At the ωB97M-V/SMD//B3LYP-D4 level, the first intermediate in the aqueous cleavage of the Si-Si bond of Si(SiH3)2(OH)-SiH3 (a cluster model of silicon) by HF2⁻ (1 further explicit water, etchant at 1 mol/L, associative path; at this point: adduct) shows a WBI of the Si–Si bond to the leaving group of 0.95, an IAO net charge q(Si) of the central atom of 0.56 e, a partial charge on the leaving silicon from intrinsic atomic orbital analysis of 0.37 e and a Si-F WBO (newly formed bond) of 0.32.
At the ωB97M-V/SMD//B3LYP-D4 level, the second transition state in the aqueous cleavage of the Si-Si bond of SiH2F-SiH3 (a cluster model of silicon) by OH⁻ (3 further explicit waters, etchant at 1 mol/L, associative path; at this point: Si-Si breaks) shows a WBI of the Si–Si bond to the leaving group of 0.29, an IAO net charge q(Si) of the central atom of 1.35 e and a partial charge on the leaving silicon from intrinsic atomic orbital analysis of -0.22 e.
At the ωB97M-V/SMD//B3LYP-D4 level, the second transition state in the aqueous cleavage of the Si-Si bond of Si(OH)-Si at a corner of a ten-atom cage cut from silicon and capped with H, as on a (111) face (a cluster model of silicon) by water (3 further explicit waters, in pure water, associative path; at this point: Si-Si breaks) (remark: the vibrations don't confirm a saddle) shows a WBI of the Si–Si bond to the leaving group of 0.04, an IAO net charge q(Si) of the central atom of 1.06 e and a partial charge on the leaving silicon from intrinsic atomic orbital analysis of -0.32 e.
At the ωB97M-V/SMD//B3LYP-D4 level, the first transition state in the aqueous oxidation of the Si-Si bond of Si(OSiH3)(SiH3)2-SiH3 (a cluster model of silicon under its native oxide) by peracetic acid (3 further explicit waters, etchant at 1 mol/L, multistep oxidation; at this point: Si-O forms and 2 H transfers) shows a WBI of the Si–Si bond to the leaving group of 0.95, an IAO net charge q(Si) of the central atom of 0.52 e, a partial charge on the leaving silicon from intrinsic atomic orbital analysis of 0.38 e and a Si-O Wiberg bond order (forming bond) of 0.25.
According to ωB97M-V/SMD//B3LYP-D4, the first transition state in the aqueous cleavage of the Si-Si bond of Si(OSiH3)3-SiH3 (a cluster model of silicon under its native oxide) by water (3 further explicit waters, in pure water, associative path; at this point: Si-O forms and 2 H transfers) has a WBI of the Si–Si bond to the leaving group of 0.86, an IAO net charge q(Si) of the central atom of 1.50 e, a partial charge on the leaving silicon from intrinsic atomic orbital analysis of 0.28 e and a Si-O Wiberg bond order (forming bond) of 0.51.
At the ωB97M-V/SMD//B3LYP-D4 level, the transition state in the aqueous oxidation of the Si-Si bond of Si(OH)3-SiH2BH3⁻ (a cluster model of boron-doped silicon) by peracetic acid (3 further explicit waters, etchant at 1 mol/L, one-step oxidation; at this point: 2 Si-O bonds form, Si-Si breaks, O-O breaks and 2 H transfers) shows a WBI of the Si–Si bond to the leaving group of 0.75, an IAO net charge q(Si) of the central atom of 1.52 e, a partial charge on the leaving silicon from intrinsic atomic orbital analysis of 0.29 e and a Si-O Wiberg bond order (forming bond) of 0.26.
According to ωB97M-V/SMD//B3LYP-D4, the intermediate in the aqueous cleavage of the Si-Si bond of Si(SiH3)(OH)2-SiH3 (a cluster model of silicon) by HF with HCl (3 further explicit waters, etchant at 1 mol/L, its parts already together, associative path; at this point: adduct) has a WBI of the Si–Si bond to the leaving group of 0.80, an IAO net charge q(Si) of the central atom of 1.22 e, a partial charge on the leaving silicon from intrinsic atomic orbital analysis of 0.14 e and a Si-F WBO (newly formed bond) of 0.40.
According to ωB97M-V/SMD//B3LYP-D4, the first transition state in the aqueous cleavage of the Si-Si bond of SiH2(OH)-SiH3 (a cluster model of silicon) by water (3 further explicit waters, in pure water, direct path with no adduct; at this point: Si-O forms, Si-Si breaks and H transfer) has a WBI of the Si–Si bond to the leaving group of 0.27, an IAO net charge q(Si) of the central atom of 1.28 e, a partial charge on the leaving silicon from intrinsic atomic orbital analysis of -0.24 e and a Si-O Wiberg bond order (forming bond) of 0.65.
At the ωB97M-V/SMD//B3LYP-D4 level, the first intermediate in the aqueous cleavage of the Si-Si bond of SiH(OSiH3)(SiH3)-SiH3 (a cluster model of silicon's native oxide) by water (3 further explicit waters, in pure water, associative path; at this point: adduct) shows a WBI of the Si–Si bond to the leaving group of 0.94, an IAO net charge q(Si) of the central atom of 0.76 e and a partial charge on the leaving silicon from intrinsic atomic orbital analysis of 0.33 e.
At the ωB97M-V/SMD//B3LYP-D4 level, the first transition state in the aqueous oxidation of the Si-Si bond of Si(SiH3)(CH3)(OH)-SiH3 (a cluster model of silicon with carbon) by peracetic acid (3 further explicit waters, etchant at 1 mol/L, multistep oxidation; at this point: Si-O forms) shows a WBI of the Si–Si bond to the leaving group of 0.87, an IAO net charge q(Si) of the central atom of 0.92 e, a partial charge on the leaving silicon from intrinsic atomic orbital analysis of 0.25 e and a Si-O Wiberg bond order (forming bond) of 0.24.
At the ωB97M-V/SMD//B3LYP-D4 level, the second transition state in the aqueous oxidation of the Si-Si bond of SiH2(OH)-SiF3 (a cluster model of silicon) by H2O2 (3 further explicit waters, etchant at 1 mol/L, multistep oxidation; at this point: Si-O forms, Si-Si breaks, O-O breaks and H transfer) shows a WBI of the Si–Si bond to the leaving group of 0.67, an IAO net charge q(Si) of the central atom of 0.75 e, a partial charge on the leaving silicon from intrinsic atomic orbital analysis of 1.74 e and a Si-O Wiberg bond order (forming bond) of 0.16.
According to ωB97M-V/SMD//B3LYP-D4, the first transition state in the aqueous oxidation of the Si-Si bond of Si(OH)3-SiH3 (a cluster model of silicon) by HO2⁻ (2 further explicit waters, etchant at 1 mol/L, multistep oxidation; at this point: Si-O forms) has a WBI of the Si–Si bond to the leaving group of 0.87, an IAO net charge q(Si) of the central atom of 1.53 e, a partial charge on the leaving silicon from intrinsic atomic orbital analysis of 0.25 e and a Si-O Wiberg bond order (forming bond) of 0.28.
At the ωB97M-V/SMD//B3LYP-D4 level, the second transition state in the aqueous cleavage of the Si-Si bond of SiH2(OH)-SiH2OH (a cluster model of silicon) by HF (3 further explicit waters, etchant at 1 mol/L, associative path; at this point: Si-Si breaks) shows a WBI of the Si–Si bond to the leaving group of 0.14, an IAO net charge q(Si) of the central atom of 1.41 e and a partial charge on the leaving silicon from intrinsic atomic orbital analysis of 0.17 e.
According to ωB97M-V/SMD//B3LYP-D4, the first transition state in the aqueous cleavage of the Si-Si bond of SiH-Si under the dimer of a nine-atom cage cut from Si(100) and capped with H (a cluster model of silicon) by OH⁻ (3 further explicit waters, etchant at 1 mol/L, associative path; at this point: Si-O forms) has a WBI of the Si–Si bond to the leaving group of 0.98, an IAO net charge q(Si) of the central atom of 0.21 e, a partial charge on the leaving silicon from intrinsic atomic orbital analysis of 0.23 e and a Si-O Wiberg bond order (forming bond) of 0.15.
At the ωB97M-V/SMD//B3LYP-D4 level, the first transition state in the aqueous cleavage of the Si-Si bond of Si(OH)-Si across the dimer of a nine-atom cage cut from Si(100) and capped with H (a cluster model of silicon) by F⁻ (3 further explicit waters, etchant at 1 mol/L, associative path; at this point: Si-F forms) shows a WBI of the Si–Si bond to the leaving group of 0.91, an IAO net charge q(Si) of the central atom of 0.58 e, a partial charge on the leaving silicon from intrinsic atomic orbital analysis of -0.03 e and a Si-F Wiberg bond order (forming bond) of 0.05.
At the ωB97M-V/SMD//B3LYP-D4 level, the second transition state in the aqueous cleavage of the Si-Si bond of Si(GeH3)2(OH)-SiH3 (a cluster model of SiGe) by HF (3 further explicit waters, etchant at 1 mol/L, associative path; at this point: Si-Si breaks and 2 H transfers) shows a WBI of the Si–Si bond to the leaving group of 0.11, an IAO net charge q(Si) of the central atom of 1.15 e and a partial charge on the leaving silicon from intrinsic atomic orbital analysis of -0.26 e.
At the ωB97M-V/SMD//B3LYP-D4 level, the first transition state in the aqueous cleavage of the Si-Si bond of SiH(OH)-Si on an edge of a ten-atom cage cut from silicon and capped with H, as on a (100) face (a cluster model of silicon) by water (3 further explicit waters, in pure water, direct path with no adduct; at this point: Si-O forms, Si-Si breaks and 2 H transfers) shows a WBI of the Si–Si bond to the leaving group of 0.19, an IAO net charge q(Si) of the central atom of 1.18 e, a partial charge on the leaving silicon from intrinsic atomic orbital analysis of -0.39 e and a Si-O Wiberg bond order (forming bond) of 0.66.
At the ωB97M-V/SMD//B3LYP-D4 level, the first transition state in the aqueous cleavage of the Si-Si bond of Si(SiH3)(SnH3)(OH)-SiH3 (a cluster model of SiGeSn) by water (3 further explicit waters, in pure water, direct path with no adduct; at this point: Si-O forms, Si-Si breaks and H transfer) shows a WBI of the Si–Si bond to the leaving group of 0.12, an IAO net charge q(Si) of the central atom of 0.95 e, a partial charge on the leaving silicon from intrinsic atomic orbital analysis of -0.28 e and a Si-O Wiberg bond order (forming bond) of 0.71.
At the ωB97M-V/SMD//B3LYP-D4 level, the intermediate in the aqueous cleavage of the Si-Si bond of Si(OH)3-SiH3 (a cluster model of silicon) by HF2⁻ (2 further explicit waters, etchant at 1 mol/L, associative path; at this point: adduct) shows a WBI of the Si–Si bond to the leaving group of 0.86, an IAO net charge q(Si) of the central atom of 1.57 e, a partial charge on the leaving silicon from intrinsic atomic orbital analysis of 0.24 e and a Si-F WBO (newly formed bond) of 0.43.
According to ωB97M-V/SMD//B3LYP-D4, the second transition state in the aqueous cleavage of the Si-Si bond of Si(SiH3)2(OH)-SiH3 (a cluster model of silicon) by OH⁻ with N(CH3)4⁺ (3 further explicit waters, etchant at 1 mol/L, its parts already together, associative path; at this point: Si-Si breaks) has a WBI of the Si–Si bond to the leaving group of 0.07, an IAO net charge q(Si) of the central atom of 1.05 e and a partial charge on the leaving silicon from intrinsic atomic orbital analysis of -0.29 e.
At the ωB97M-V/SMD//B3LYP-D4 level, the first intermediate in the aqueous cleavage of the Si-Si bond of Si(OH)-Si at a corner of a ten-atom cage cut from silicon and capped with H, as on a (111) face (a cluster model of silicon) by F⁻ (3 further explicit waters, etchant at 1 mol/L, associative path; at this point: adduct) shows a WBI of the Si–Si bond to the leaving group of 0.75, an IAO net charge q(Si) of the central atom of 0.81 e, a partial charge on the leaving silicon from intrinsic atomic orbital analysis of 0.03 e and a Si-F WBO (newly formed bond) of 0.36.
At the ωB97M-V/SMD//B3LYP-D4 level, the intermediate in the aqueous oxidation of the Si-Si bond of Si(SiH3)2(OH)-SiH3 (a cluster model of silicon) by HO2⁻ (no further explicit waters, etchant at 1 mol/L, multistep oxidation; at this point: adduct) shows a WBI of the Si–Si bond to the leaving group of 0.85, an IAO net charge q(Si) of the central atom of 0.78 e and a partial charge on the leaving silicon from intrinsic atomic orbital analysis of 0.29 e.
According to ωB97M-V/SMD//B3LYP-D4, the first intermediate in the aqueous cleavage of the Si-Si bond of Si(SiH3)(SnH3)(OH)-SiH3 (a cluster model of SiGeSn) by F⁻ (3 further explicit waters, etchant at 1 mol/L, associative path; at this point: adduct) has a WBI of the Si–Si bond to the leaving group of 0.94, an IAO net charge q(Si) of the central atom of 0.85 e, a partial charge on the leaving silicon from intrinsic atomic orbital analysis of 0.32 e and a Si-F WBO (newly formed bond) of 0.39.
At the ωB97M-V/SMD//B3LYP-D4 level, the first transition state in the aqueous cleavage of the Si-Si bond of Si(OH)F2-SiH3 (a cluster model of silicon) by HF (3 further explicit waters, etchant at 1 mol/L, associative path; at this point: Si-F forms and 2 H transfers) shows a WBI of the Si–Si bond to the leaving group of 0.92, an IAO net charge q(Si) of the central atom of 1.61 e, a partial charge on the leaving silicon from intrinsic atomic orbital analysis of 0.35 e and a Si-F Wiberg bond order (forming bond) of 0.17.
At the ωB97M-V/SMD//B3LYP-D4 level, the first transition state in the aqueous oxidation of the Si-Si bond of SiH(SiH3)F-SiH3 (a cluster model of silicon) by peracetic acid (3 further explicit waters, etchant at 1 mol/L, multistep oxidation; at this point: Si-O forms and 2 H transfers) shows a WBI of the Si–Si bond to the leaving group of 0.95, an IAO net charge q(Si) of the central atom of 0.76 e, a partial charge on the leaving silicon from intrinsic atomic orbital analysis of 0.34 e and a Si-O Wiberg bond order (forming bond) of 0.36.
At the ωB97M-V/SMD//B3LYP-D4 level, the first transition state in the aqueous cleavage of the Si-Si bond of Si(OH)3-SiH3 (a cluster model of silicon) by F⁻ (3 further explicit waters, etchant at 1 mol/L, associative path; at this point: Si-F forms) shows a WBI of the Si–Si bond to the leaving group of 0.88, an IAO net charge q(Si) of the central atom of 1.55 e, a partial charge on the leaving silicon from intrinsic atomic orbital analysis of 0.27 e and a Si-F Wiberg bond order (forming bond) of 0.24.
At the ωB97M-V/SMD//B3LYP-D4 level, the first transition state in the aqueous cleavage of the Si-Si bond of SiF-Si at a corner of a ten-atom cage cut from silicon and capped with H, as on a (111) face (a cluster model of silicon) by HF (3 further explicit waters, etchant at 1 mol/L, associative path; at this point: Si-F forms and 2 H transfers) shows a WBI of the Si–Si bond to the leaving group of 0.94, an IAO net charge q(Si) of the central atom of 0.78 e, a partial charge on the leaving silicon from intrinsic atomic orbital analysis of 0.18 e and a Si-F Wiberg bond order (forming bond) of 0.28.
According to ωB97M-V/SMD//B3LYP-D4, the second transition state in the aqueous oxidation of the Si-Si bond of SiH(SiH3)2-SiH3 (a cluster model of silicon) by H2O2 (3 further explicit waters, etchant at 1 mol/L, multistep oxidation; at this point: Si-O forms, Si-Si breaks, O-O breaks and H transfer) has a WBI of the Si–Si bond to the leaving group of 0.73, an IAO net charge q(Si) of the central atom of -0.01 e, a partial charge on the leaving silicon from intrinsic atomic orbital analysis of 0.64 e and a Si-O Wiberg bond order (forming bond) of 0.15.
At the ωB97M-V/SMD//B3LYP-D4 level, the first transition state in the aqueous cleavage of the Si-Si bond of Si(SiH3)2F-SiH3 (a cluster model of silicon) by OH⁻ (3 further explicit waters, etchant at 1 mol/L, associative path; at this point: Si-O forms and H transfer) shows a WBI of the Si–Si bond to the leaving group of 0.97, an IAO net charge q(Si) of the central atom of 0.55 e, a partial charge on the leaving silicon from intrinsic atomic orbital analysis of 0.39 e and a Si-O Wiberg bond order (forming bond) of 0.20.
According to ωB97M-V/SMD//B3LYP-D4, the first intermediate in the aqueous cleavage of the Si-Si bond of SiH2(OH)-SiH3 (a cluster model of silicon) by F⁻ (3 further explicit waters, etchant at 1 mol/L, associative path; at this point: adduct) has a WBI of the Si–Si bond to the leaving group of 0.94, an IAO net charge q(Si) of the central atom of 0.91 e, a partial charge on the leaving silicon from intrinsic atomic orbital analysis of 0.29 e and a Si-F WBO (newly formed bond) of 0.34.
According to ωB97M-V/SMD//B3LYP-D4, the second transition state in the aqueous cleavage of the Si-Si bond of Si(OSiH3)(SiH3)(OH)-SiH3 (a cluster model of silicon with oxygen) by F⁻ (3 further explicit waters, etchant at 1 mol/L, associative path; at this point: Si-Si breaks and H transfer) has a WBI of the Si–Si bond to the leaving group of 0.18, an IAO net charge q(Si) of the central atom of 1.50 e and a partial charge on the leaving silicon from intrinsic atomic orbital analysis of -0.26 e.
At the ωB97M-V/SMD//B3LYP-D4 level, the first intermediate in the aqueous cleavage of the Si-Si bond of Si(SiH3)F2-SiH3 (a cluster model of silicon) by H2F3⁻ (3 further explicit waters, etchant at 1 mol/L, associative path; at this point: adduct) shows a WBI of the Si–Si bond to the leaving group of 0.92, an IAO net charge q(Si) of the central atom of 1.21 e and a partial charge on the leaving silicon from intrinsic atomic orbital analysis of 0.30 e.